Simulation summary

| crystal | symmetry | system | theory | remark | result |
|---|---|---|---|---|---|
| orthorhombic Ag3AsS4 | Pmn21 | W on the Ag site (WAg) (site 2 of 2), on 1 of 12 sublattice sites | r²SCAN-L | doubtful: it includes the strain energy of another functional's geometry | ΔE_sub -0.91 eV |
| monoclinic C4Ta3Zr5 | Cm | - | r²SCAN | - | D(E) averaged from about 0.4 eV below to about 0.4 eV above EF 0.541 states/eV per atom |
| Al2S2Se | C2/m | sheet, 2 layers | r²SCAN+D3(BJ) | doubtful | CBM effective mass 0.31 m0 |
| SnGe6Si | I-4 | As substituting for Ge (site 2 of 3), 1 in 24 | r²SCAN | - | cell length a 5.791 Å; c 11.46 Å; average nearest-neighbor distance at the 4-coordinate dopant site 2.546 Å; change in average atomic volume 1.036 % |
| PbCdHg2Se4 | I-42m | - | DFT-LDA | doubtful: it includes the strain energy of another functional's geometry | E_f -0.25 eV atom⁻¹ |
| monoclinic CrRh2Te4 | C2/m | (0 0 1) surface plane, d_slab = 5.9 Å | GGA-PBEsol | - | mean distance to the closest neighbouring atom 2.568 Å; height difference between the highest and lowest nuclei in the film 5.152 Å; minimum atomic pair distance r_min 2.559 Å |
| Ti3VGeSi7 | P2 | neutral Ti vacancy (next to 10 Si), 36-atom cell, from the pure elements | MACE-MPA-0 (machine-learned potential) | - | defect formation enthalpy ΔHf 3.39 eV |
| tetragonal BiYZr | P4/nmm | (1 0 0) surface plane, d_slab = 10.8 Å | N12 | - | electron work function 3.30 eV |
| monoclinic Fe3Ni2Pt4 | C2/m | (1 0 0) surface plane, d_slab = 3.9 Å | r²SCAN+rVV10 | doubtful: it includes the strain energy of another functional's geometry | γ_surf 2.39 J m-2 |
| BaWO4 | C2/c | Ir substituting for W, 1 in 4 | GGA-PBEsol | - | ΔE_sub 8.24 eV |
| hexagonal TiZn3 | P63/mmc | - | DFT-LDA | doubtful: it includes the strain energy of another functional's geometry | E_f -0.22 eV atom⁻¹ |
| monoclinic BGa2P3 | Cm | - | r²SCAN | - | CBM effective mass 0.31 m0 |
| tetragonal Ga2In5N7 | I-4m2 | - | r²SCAN+SOC | doubtful: it includes the strain energy of another functional's geometry | E_f -0.21 eV atom⁻¹ |
| La4YSe5 | I4/mmm | - | mBEEF | - | D(E) averaged from about 0.4 eV below to about 0.4 eV above EF 0.605 states/eV per atom |
| tetragonal Ag4HfSc | P4/mmm | (1 0 1) surface plane, d_slab = 13.0 Å | PET-OMAD-S (machine-learned potential) | - | γ_surf 1.76 J m-2 |
| Sc2Ga5Al | Pbam | neutral Ga-on-Al antisite, 32-atom cell | HSE | - | D(E) averaged from about 0.4 eV below to about 0.4 eV above EF 0.312 states/eV per atom |
| monoclinic C2Nb2V | C2/m | (0 0 1) surface plane, d_slab = 16.5 Å | r²SCAN+D3(BJ)-ATM+SOC | - | D(E) averaged from about 0.2 eV below to about 0.2 eV above EF 0.532 states/eV per atom |
| monoclinic Ba2Br2CN2 | C2/m | (0 1 0) surface plane, d_slab = 6.9 Å | TASK | - | ionization potential (IP) 4.52 eV |
| Na5H4F | C2/m | (100) surface, 9.7 Å film | HSE | - | calculated band-gap energy 2.70 eV |
| orthorhombic AuGe3Sr2 | Fmmm | neutral missing Ge atom (VGe) (site 2 of 2), 24-atom cell, chemical potentials of the pure elements | HSE | doubtful: it includes the strain energy of another functional's geometry | defect formation enthalpy ΔHf 1.62 eV |
| monoclinic S4Se4Sn3Zr | Cm | In on the Sn site (InSn) (next to 2 S and 4 Se), on 1 of 6 sublattice sites | PET-OMat-S (machine-learned potential) | - | ΔE_sub 0.29 eV |
| hexagonal IrRhTa | P63/mmc | (10-10) surface plane, d_slab = 3.8 Å | GGA-PBEsol | - | D(E) averaged from about 0.2 eV below to about 0.2 eV above EF 0.794 states/eV per atom |
| Ti3Ni4 | R-3 | Pb substituting for Ti, 1 in 12 | DFT-LDA | doubtful: the cells may differ in a second way, such as a distortion that only some of them made, so their differences needn't come from the stated change | D(E) averaged from about 0.4 eV below to about 0.4 eV above EF 0.781 states/eV per atom |
| β-Ti3Au | Pm-3n | Ta substituting for Ti, 1 in 24 | r²SCAN | - | ΔE_sub 0.31 eV |